Calculations on chalcopyrite CuInTe2 (-3% uniaxial strain along [100]) with PET-OMAD-S (machine-learned potential) (remark: without LO-TO splitting) yield a highest phonon wavenumber at q = 0 (without LO–TO splitting) of 186 1/cm.
With PET-OMat-S+D3(BJ) (machine-learned potential), we obtain for MgCd2HgS4 (Amm2) a mean atomic volume of 24.6 A^3/atom.
Calculations on Sr2As2O2Te3 (C2/m) with r2SCAN yield a calculated density of 5.304 g cm⁻³, a mean nearest-neighbour distance of 2.322 Å, an a of 13.94 Å, a b-axis lattice constant of 4.118 Å, a c-axis lattice parameter of 9.622 Å and a β (conventional cell) of 123.0 degrees.
Calculations on InTi2Mo (P4/mmm) with PBEsol+DMFT yield a largest persistent d-electron local moment in the paramagnet of 0.116 μB, a largest unscreened (instantaneous) d-shell local moment of 1.714 μB and a QP mass enhancement of 1.141.
With r2SCAN, we obtain for ordered Ge0.5Si5.5C (R3m) (-2.4% uniaxial strain along [0001]) a lowest zone-center optical phonon frequency (negative if imaginary) of 62.11 1/cm.
With AM05, we obtain for Al2WO6 (P-31m) a directionally averaged hole effective mass (harmonic mean) of 0.810 m_e.
With HISS, we obtain for Sr4MgZnAl2In4 (P1) a mean atomic volume of 28.0 A^3/atom.
With HSE06, we obtain for Li2MgBr4 (Cmmm) (remark: without LO-TO splitting) a highest phonon wavenumber at q = 0 (without LO–TO splitting) of 334 1/cm.
With r2SCAN, we obtain for Hf2ZnCd (P4/mmm) an e-ph resistivity at 300 K (I ∥ ab) of 24.36 uOhm cm, a phonon-limited resistivity along the c axis at 300 K of 35.66 uOhm cm, an electron-phonon mass enhancement parameter λ of 0.479 and an electronic mean free path ℓ at 300 K of 5.120 nm.
Calculations on Li2MgCl2Br2 (Cmmm) with PBEsol yield a Voigt–Reuss–Hill shear modulus of 13.65 GPa, a Hill Young's modulus EH of 34.71 GPa, a ν_VRH of 0.271, a longitudinal wave velocity of the polycrystalline aggregate of 3.773 km/s and a transverse sound velocity vt of the polycrystalline aggregate of 2.115 km/s.
Calculations on KLi2F3 (Immm) with r2SCAN+SOC yield a ΔEf of -3.08 eV atom⁻¹.
With PET-OMAD-S (machine-learned potential), we obtain for Al3BP3Sb (P3m1) (remark: without LO-TO splitting) a highest phonon wavenumber at q = 0 (without LO–TO splitting) of 604 1/cm.